Relaxed structures from a DFT study of a free-standing 1.52 nm diameter [2-1-10] nanowire of Co (P63/mmc); 43 atoms per repeat

They can include metastable forms, forms that only their symmetry keeps from distorting, and reference structures, such as a clean host or a free molecule. Many lattices were held, and may come from another functional.

A wire (43 Co atoms, net moment 70.8 μB), relaxed in PBEsol:
43
Lattice="2.454 0 0 0 25.6 0 0 -12.8 22.1702" pbc="T F F"
Co 0 4.276 5.215
Co 1.227 6.382 5.191
Co 0 8.487 5.204
Co 1.227 2.184 5.261
Co 1.227 10.563 5.285
Co 0 2.879 7.145
Co 1.227 4.987 7.128
Co 0 7.089 7.117
Co 1.227 9.207 7.136
Co 1.227 0.793 7.168
Co 0 11.339 7.174
Co 0 0.104 9.114
Co 1.227 2.147 9.114
Co 0 4.272 9.13
Co 1.227 6.384 9.123
Co 0 8.491 9.128
Co 1.227 10.605 9.116
Co 0 12.687 9.128
Co 1.227 0.703 11.085
Co 0 2.831 11.085
Co 1.227 4.963 11.085
Co 0 7.076 11.085
Co 1.227 9.187 11.085
Co 0 11.329 11.085
Co 1.227 13.36 11.085
Co 0 4.272 13.04
Co 1.227 6.384 13.048
Co 0 8.491 13.042
Co 0 12.687 13.042
Co 0 0.104 13.056
Co 1.227 2.147 13.057
Co 1.227 10.605 13.054
Co 1.227 0.793 15.003
Co 0 2.879 15.026
Co 1.227 4.987 15.043
Co 1.227 9.207 15.034
Co 0 11.339 14.996
Co 0 7.089 15.053
Co 1.227 2.184 16.91
Co 1.227 10.563 16.885
Co 0 4.276 16.955
Co 1.227 6.382 16.979
Co 0 8.487 16.967
